gas-phase reaction Co(acac)(CO)2 + H2 → CoH(CO)2 + Hacac, acac: acetylacetonato by CCSD(T)//PBE0-D3(BJ) (remark: not checked against measurements; the saddle lies below the separated products; a ground state's spin is unsure; oxidative addition wasn't searched) => activation enthalpy at 298 K (one step, from separated reactants) 106.7 kJ/mol
the gas-phase ligand exchange WCl5 + SiH2I2 → WCl4I + SiH2ClI by PW6B95-D3(BJ)//ωB97X-D3(BJ) (remark: not checked against measurements; strong spin-orbit coupling is left out) => activation enthalpy at 298 K (from separated reactants, doublet path) 36.8 kJ/mol
gas-phase reaction C6H5NH2 + Si(OCH3)(OSiH3)3 → Si(OH)(OSiH3)3 + C6H5NHCH3, second reactant: a molecular model of a methoxy group; surface modeled: silica by PW6B95-D3(BJ)//ωB97X-D3(BJ) (remark: not checked against measurements) => activation enthalpy at 298 K (from separated reactants, singlet path) 263.1 kJ/mol
gas-phase reaction Si(NMe2)3(NiPr2) → SiH(NMe2)3 + iPrN=CMe2 by ωB97M-V//PBE0-D3(BJ) (remark: not checked against measurements) => activation enthalpy at 298 K (one step) 309.9 kJ/mol, Gibbs energy of activation at 298 K and 1 bar (one step) 314 kJ/mol, Gibbs energy of activation at 500 K and 1 bar (one step) 316 kJ/mol, Gibbs energy of activation at 700 K and 1 bar (one step) 318 kJ/mol
gas-phase reaction HfCl4 + Si(OH)(OSiH3)3 → Hf(OSi(OSiH3)3)Cl3 + HCl, second reactant: a molecular model of a lone silanol; surface modeled: silica by PBE0-D3(BJ)//ωB97X-D3(BJ) (remark: not checked against measurements; the saddle lies below the separated products; another of the model's groups binds in the highest saddle, which may lie too low) => activation enthalpy at 298 K (from separated reactants, singlet path) -26.2 kJ/mol
gas-phase reaction HfCp2Cl2 + C6H5OH → Hf(OC6H5)Cp2Cl + HCl, second reactant: a molecular model of a phenolic hydroxyl; surface modeled: an oxidised carbon mask, or a resist by PW6B95-D3(BJ)//ωB97X-D3(BJ) (remark: not checked against measurements; the saddle lies below the separated products) => activation enthalpy at 298 K (from separated reactants, singlet path) 17.8 kJ/mol
gas-phase reaction SiH3OCH3 → SiHOCH3 + H2 by rev-vdW-DF2//PBE0-D3(BJ) (remark: the same calculation in ωB97M-V missed its lab check on main-group barriers) => activation enthalpy at 298 K (one step) 231.9 kJ/mol
the gas-phase reaction SiMe3(NHEt) → SiMe3(NH2) + C2H4 by r2SCAN-D4//PBE0-D3(BJ) (remark: not checked against measurements) => activation enthalpy at 298 K (one step) 274.2 kJ/mol
gas-phase reaction SiH3(StBu) → SiH2 + tBuSH by r2SCAN-D4//PBE0-D3(BJ) (remark: not checked against measurements; the saddle lies below the separated products) => activation enthalpy at 298 K (one step) 235.0 kJ/mol
protolytic elimination of HCl from TaCl5 + H2O2 to form Ta(OOH)Cl4 in the gas phase by PBE0-D3(BJ)//ωB97X-D3(BJ) (remark: the same calculation in ωB97M-V missed its lab check on activation energies) => activation enthalpy at 298 K (from separated reactants, singlet path) 9.0 kJ/mol
the gas-phase reaction TaO(OiPr)3 → Ta(O)H(OiPr)2 + Me2CO by ωB97M-V//PBE0-D3(BJ) (remark: not checked against measurements; the saddle lies below the separated products) => activation enthalpy at 298 K (one step) 179.8 kJ/mol, Gibbs energy of activation at 298 K and 1 bar (one step) 177 kJ/mol, Gibbs energy of activation at 500 K and 1 bar (one step) 173 kJ/mol, Gibbs energy of activation at 700 K and 1 bar (one step) 170 kJ/mol
gas-phase silylation reaction SiCl(CH3)3 + Si2H6 → CH3Si(CH3)2SiH3 + SiH3Cl by PBE0-D3(BJ)//ωB97X-D3(BJ) (remark: not checked against measurements) => activation enthalpy at 298 K (from separated reactants, singlet path) 244.5 kJ/mol
gas-phase reaction Sc(iPr)3 → ScH(iPr)2 + propene by CCSD(T)//PBE0-D3(BJ) (remark: not checked against measurements; the saddle lies below the separated products) => activation enthalpy at 298 K (one step) 68.1 kJ/mol
gas-phase reaction IrCl(PF3)2 + NH3 → Ir(NH2)(PF3)2 + HCl by ωB97M-V//PBE0-D3(BJ) (remark: not checked against measurements; the saddle lies below the separated products; the barrier from the reactants' complex may be much higher) => activation enthalpy at 298 K (one step, from separated reactants) 52.3 kJ/mol, Gibbs energy of activation at 298 K and 1 bar (one step, from separated reactants) 96 kJ/mol, Gibbs energy of activation at 500 K and 1 bar (one step, from separated reactants) 127 kJ/mol, Gibbs energy of activation at 700 K and 1 bar (one step, from separated reactants) 157 kJ/mol
the gas-phase abstraction Ir(acac)(CO)2 + H → Ir(CH3C(O)CHC(CH2)O)(CO)2 + H2, acac: acetylacetonate by r2SCAN-D4//ωB97X-D3(BJ) (remark: the same calculation in ωB97M-V missed its lab check on activation energies) => activation enthalpy at 298 K (from separated reactants, doublet path) -2.5 kJ/mol
gas-phase reaction Ru(C6H6) + Si(OH)(NH2)3 → RuH(OSi(NH2)3)(C6H6), second reactant: a molecular model of a silanol on nitride; surface modeled: silicon nitride by PBE0-D3(BJ)//ωB97X-D3(BJ) (ωB97X-V for some structures) (remark: not checked against measurements; another of the model's groups binds in the highest saddle, which may lie too low) => activation enthalpy at 298 K (from separated reactants, singlet path) -73.1 kJ/mol